[DFT (r2SCAN)] Ti8Nb3SbO26 (P2/m): incompressibility = 178 GPa
[r²SCAN+U] LiMg7GeV15O32 (Cm): incompressibility = 167 GPa
[DFT (r2SCAN)] α-Fe6Ga5: incompressibility = 136 GPa
[DFT (r2SCAN)] Nb15TcC16 (I4mm): incompressibility = 284 GPa
[DFT (r2SCAN)] Zn3TaN4 (Pmn2_1): incompressibility = 153 GPa
[DFT (r2SCAN)] Ba2Th3Sn3C (P6_3/mcm): incompressibility = 49 GPa
[r²SCAN+rVV10] AlB2-type CaB2: incompressibility = 126 GPa
[r²SCAN+rVV10] ScSiS3 (R-3): incompressibility = 36 GPa